Crystal	Symmetry	System	Method	Remark	Result
elementary step SiH$_2$F* → SiHF* + H* at the Si/Ti-terminated (0001) surface of Ti$_5$Si$_3$	-	-	harmonic transition-state theory on rev-vdW-DF2	this method missed its lab check on barriers; the program warned about an electronic state	log10 of the forward rate constant in s⁻¹ at 200 °C 7.9; log10 of the forward rate constant in s⁻¹ at 300 °C 8.8; log10 of the forward rate constant in s⁻¹ at 400 °C 9.4; base-10 logarithm of the per-site reverse rate constant in s⁻¹ at 300 °C and unit coverages 2.9
Si_Ru at the Σ3 (111)[1$\bar{1}$0] STGB in CsCl-type RuAl	-	one impurity atom per 0.62 nm²	PBEsol	not checked against measurements	minimum segregation energy over all sites, relative to a substitutional site in bulk RuAl (negative if bound) -1.41 eV
the gas-phase dissociation NH3 → NH2 + H	-	-	PBE0-D3(BJ)//ωB97X-D3(BJ)	not checked against measurements	ΔE$_{diss}$(0 K) 4.41 eV
bare Mo(110)	-	reaction AlEt3 → C6H14Al* + H* (by C-H scission; AlEt3 = triethylaluminium) at a full inhibitor layer of butanethiol (bound by BuSH → C4H9S* + ½ H2; 5.9 per nm²), 1.54 nm² cell	r2SCAN+rVV10	not checked against measurements; a structure isn't fully relaxed; from a constrained structure, not a true saddle; the inhibitors move aside, over an unknown barrier	saddle-point energy relative to the isolated reactants 2.54 eV; E$_{TS}$ − E$_{IS}$, with the adsorbed state as initial state (IS) 3.10 eV; shift of the transition-state energy by the inhibitor, inhibited less uninhibited surface, each at its best site 4.72 eV
a-InGaZnO$_4$ (cooling rate 3 K/ps)	-	O atom (bonded to 1 In, 1 Ga and 2 Zn; 2.90 Å from the defect) at an O vacancy holding two H (charge 0; as two H on metals; the missing O was bonded to 2 In, 1 Ga and 1 Zn; nearest metals Ga at 1.7 Å, Zn at 2.0 Å, In at 2.2 Å, In at 2.6 Å and Zn at 3.3 Å)	r2SCAN	not checked against measurements; a learned potential made the glass; with the core hole its sign may differ	O 1s binding energy shift in the initial-state approximation, relative to the O mean in the pristine film -0.23 eV; O 1s binding energy shift in the initial-state approximation, relative to the same atom without the defect -0.11 eV
zinc-blende Si$_{0.5}$Ge$_{0.5}$	-	vacant Si site, an ordered alloy, charge -2, spin 1, about C3v symmetry, nucleus: Ge with 4 Si at 2.40 to 2.41 Å, 4.1 Å from the atom with the most spin, mean of 3 alike	PBEsol on HSE06 geometries	the ground state is unsure	local spin population from Voronoi analysis 0.023 electrons
pseudomorphic Os on Ag(100)	-	-	PBEsol	the same calculation in r2SCAN+rVV10 missed its lab check on wetting	incremental formation energy per atom of layer 1 vs. unstrained bulk metal (negative values indicate wetting) 3.07 eV; energy cost per atom of growing monolayer 2 from strain-free bulk metal -0.77 eV; energy cost per atom of growing monolayer 3 from strain-free bulk metal 0.98 eV; difference in surface energy between the 1 ML-covered and clean substrate, film atoms referenced to the bulk metal 5.99 J/m2; cohesive energy per atom of the first monolayer on the substrate, including film–substrate bonding, vs. free atoms (positive = bound) 6.39 eV; overlayer-to-subsurface energy difference per atom, E$_{sub}$ − E$_{surf}$, for the first ML capped by one substrate layer -0.85 eV
the gas-phase dissociation BBrI⁻ → BI⁻ + Br	-	-	ωB97M-V//ωB97X-D3(BJ)	not checked against measurements	D(0 K) 4.11 eV
neighbouring Se vacancies within a single Se atomic plane of free-standing monolayer 1T-SnSe$_2$	-	-	rev-vdW-DF2	-	stable charge state at midgap Fermi level 1 e
hexagonal magnesium diboride	-	-	RPBE + Boltzmann transport	the same calculation in r2SCAN missed its lab check	phonon-limited electron mean free path at 295 K along the a axis, calculated as ρλ divided by the phonon-limited resistivity 12.9 nm; λ$_c$ at 295 K, electron mean free path from (ρλ)_c/ρ$_{ph}$,c 17.7 nm; electron mean free path along [100], weighted by contribution to the current, at 295 K 17.4 nm; current-weighted electron mean free path along the c axis at 295 K 19.6 nm
uncovered Rh(111) surface	-	reaction RuCp2 → Ru(C5H5)* + C5H5* (dissociative adsorption), 0.99 nm² simulation cell	r2SCAN+rVV10	crowded by its periodic images; r2SCAN+rVV10's magnetism here may be an artefact; the saddle covers only a later part of the step; the saddle may be that of another motion	ZPE correction to the activation barrier, measured from the start of the path -0.02 eV; ZPE(TS) − ZPE(separated reactants) -0.12 eV
layered hexagonal (held flat) AlN with Zn on 4.17% of the cation sites and Zr on 4.17% of the cation sites	-	stress-free, one quasi-random Al44Zn2Zr2N48 cell	LDA	not checked against measurements	energy above the wurtzite phase 168.0 meV per formula unit
amorphous Al2O3 with 7.2 OH per nm²	-	tricarbonyl(trimethylenemethane)ruthenium adsorbed on a full inhibitor layer of acetylacetone (enol) (bound by Hacac + OH* → C5H7O2* + H2O; 3.6 per nm²), 1.11 nm² cell	transition-state theory on optB88-vdW//r2SCAN+rVV10	not checked against measurements; one patch of a glass that a learned potential made; the slab has a lower form; with estimated vibrations	log10 of the first-order rate constant for molecular desorption in s⁻¹ at 150 °C 10.2; log10 of the first-order rate constant for molecular desorption in s⁻¹ at 250 °C 11.7; log10 of the first-order rate constant for molecular desorption in s⁻¹ at 350 °C 12.6
amorphous In-Zn oxide (In:Zn = 1:3)	-	O atom (bonded to 1 In and 4 Zn; to 1 In and 3 Zn without the defect; 3.47 Å from the defect) at an O vacancy (charge 0; the missing O was bonded to 2 In and 2 Zn; nearest metals In at 1.4 Å, Zn at 2.1 Å, In at 2.7 Å, Zn at 3.2 Å and Zn at 3.3 Å)	r2SCAN	such values missed their lab check; a learned potential made the glass; includes a lasting rearrangement of the glass	C_Q(¹⁷O) 2.92 MHz; quadrupole asymmetry parameter η 0.73
dissociative electron attachment to gas-phase CHFBr yielding F⁻ and CHBr	-	-	PBE0-D3(BJ)//ωB97X-D3(BJ)	not checked against measurements; a ground state's spin is unsure	0 K thermochemical threshold energy 1.82 eV
gaseous SOBr2⁺	-	doublet, cation of: thionyl bromide	ωB97X-D3(BJ)	-	ZPVE 0.176 eV
wurtzite beryllium oxide	-	Li atom occupying a Be lattice site, 1×10²⁰ cm⁻³ of defects in the -1 charge state, neglecting phonon-carrier scattering	PBEsol (partly with r2SCAN force constants) + T-matrix and Boltzmann transport	the same calculation in r2SCAN missed its lab check on dopants that give free carriers; the defect's scattering is probably a little low	κ$_{lat}$ perpendicular to c at 300 K 242 W/mK; κ$_{ph}$(300 K) along c 250 W/mK
freestanding (001)-oriented tetragonal HfO$_2$ (P42/nmc) thin film with a thickness of 6 cation layers	-	indexed with a = 3.6 Å, b = 3.6 Å, c = 5.2 Å, 2 × (O → NH) per 25 Å² on each surface	HSE06 on r2SCAN+rVV10 geometries	not checked against measurements; it may have no barrier to the lower form; sensitive to the arrangement of H; only metastable; the k-mesh can miss a band edge	electron affinity E$_{vac}$ − E$_C$ (bulk E$_C$, avg. of both faces) 0.90 eV
Zr$_5$Pb$_3$Sn	P6$_3$/mcm	r2SCAN-relaxed structure	PBEsol	-	average Fermi velocity 3.65 ×10⁵ m/s
F impurity replacing O at the 180° DW on (010) in the polar o-phase (Pca2_1) of Hf$_{0.5}$Zr$_{0.5}$O$_2$	-	with the tetragonal pattern reversed and the polar layers in register, which is locally Pbca, cations ordered in planes that alternate along c, charge +1, defect at (0.25, 0.75, 0.25) of the non-polar parent's cell, 3-fold O site, one defect per 53 Å² of wall	r2SCAN+rVV10	-	min. F bond length (most stable DW site) 2.15 angstrom; Bader charge of F at its most stable site at the domain wall -0.82 e; shortest F bond length in the preferred domain 2.14 angstrom; net Bader charge of F in the lower-energy domain -0.82 e
one W atom on freestanding single-layer h-BN with an isolated N monovacancy	-	initial adsorption site, atom arriving from below	r2SCAN+rVV10	-	W Bader charge 0.26 e; W magnetic moment (Hirshfeld) 2.35 μB; total spin moment M$_{tot}$ 3 μB; shortest W-B distance 2.12 angstrom
Si$_{27}$C$_{18}$O$_{45}$H$_{54}$ supercell representing low-k OSG (SiCOH) with 2 terminal methyls per 3 Si	-	reaction Si-CH3 + NH3 → Si-NH2 + CH4 of one molecule with one Si-CH3 bond, single site chosen for a low-energy product: bond length 1.83 Å, Si under attack with 3 O and 1 C neighbors, departing C with 3 H and 1 Si neighbors and angles to the bond of 110°, 111° and 113°	PBE0-D3(BJ) on r2SCAN+rVV10 geometries	the same calculation in r2SCAN+rVV10 missed its lab check on reaction energies; the glass is a bond-switching model	net reaction energy (zero at infinitely separated molecule and glass, byproduct evolved as free gas, exothermic negative) -0.75 eV
cyclo[CH(SiH)CHCHCHCH] adsorbed on Si-terminated IrSi(011) (axes b < a < c)	-	-	rev-vdW-DF2	-	net atoms-in-molecules (AIM) charge of the adsorbate -0.48 e; ΔWF on adsorption, 1.57 nm² per adsorbate -0.47 eV; wavenumber of the stiffest harmonic adsorbate mode 3107 cm^-1
Pca2₁ ZrO$_2$ with 3.12% Ca on cation sites, compensated by vacancies on 1.56% of O sites	-	film orientation (001), +3% biaxial strain, single quasi-random Zr$_{31}$CaO$_{63}$ supercell, lowest unconstrained path located for switching 32 formula units	HSE06 on r2SCAN+rVV10 geometries	-	computed E$_g$ (at the transition state) 5.0 eV
short-circuited SrRuO$_3$/PbTiO$_3$/SrRuO$_3$ (001) capacitor with a tetragonal P4mm film and SrO-terminated electrodes	-	25 cation planes thick, ending in TiO2, cubic perovskite SrRuO3 strained to fit the film, abrupt single-domain model, at the interface that the polarization points away from	r2SCAN+rVV10	not checked against measurements	Ti(film)–Sr(electrode) contacts per unit interface area 26.6 per nm²; shortest Ti(film)–Sr(electrode) distance 3.36 angstrom; mean contact distance between the film's titanium and the electrode's strontium atoms 3.36 angstrom; Pb(film)–Sr(electrode) contacts per unit interface area 6.6 per nm²; shortest Pb(film)–Sr(electrode) distance 4.04 angstrom; mean contact distance between the film's lead and the electrode's strontium atoms 4.04 angstrom
a 3-atom In cluster on α-cristobalite SiO2(101) with 4.9 F per nm²	-	unreacted with the surface	r2SCAN+rVV10	this method missed its lab check; rests on an intact structure that is metastable against reacting with the surface; the flat form isn't level	energy of the heaped or upright form less the flat-lying form -0.03 eV
PdSn3	Cmce	r2SCAN structure, axes b < c < a	PBEsol	-	average Fermi velocity 7.07 ×10⁵ m/s
gas-phase reaction Ta(nPr)Cl4 → TaCl4 + nPr	-	-	PBE0-D3(BJ)	-	BDE_298 210.4 kJ mol⁻¹; reaction entropy change at 298 K, 1 bar 196 J/(mol K)
Al-terminated θ-CuAl$_2$(110)/Si/Al$_2$-terminated θ-CuAl$_2$(110) junction with 8.2 Si atoms/nm²	-	stack given from the bottom upwards, close-packed rows aligned	RPBE	the same calculation in r2SCAN missed its lab check; an idealized interface; the parted faces rebuild	work of separation at the weakest cut 1.33 J/m2
one Pb atom on suspended single-layer 1H-WS$_2$ containing one W vacancy	-	-	r2SCAN+rVV10	this method missed its lab check	E$_{sheet}$ + E$_{free}$ atom − E$_{sheet}$+atom at the most stable site 3.63 eV; saddle-point energy for permeation relative to the free atom -1.94 eV; most favourable site energy per Pb atom relative to bulk Pb -0.53 eV; energy relative to bulk Pb at the transition state for passing through 1.16 eV; most favorable site energy, adatom on the perfect sheet as reference -2.68 eV; relative energy of the pass-through transition state (zero: adatom on pristine sheet) -0.99 eV
the reaction HCO* → CO* + H* on Si-terminated TaSi2(10-12)	-	-	r2SCAN+rVV10//rev-vdW-DF2	not checked against measurements	ΔE of reaction with adsorbates at infinite separation -0.17 eV
baddeleyite (zirconia)	-	W interstitial, in the lowest-lying minimum on its diffusion path	HSE06	a rival form or path lies close; not checked against measurements	minimum eigenvalue of the elastic dipole tensor P(q = +2), electron chemical potential at the VBM (positive for a defect that expands the host) 8.9 eV; elastic dipole tensor, middle principal component, q = +2, E$_F$ at VBM, positive if the defect expands the lattice 21.1 eV; P$_1$ in the +2 charge state for E$_F$ = E$_v$ (elastic dipole principal values ordered P$_1$ ≥ P$_2$ ≥ P$_3$, positive for dilatation of the crystal) 23.0 eV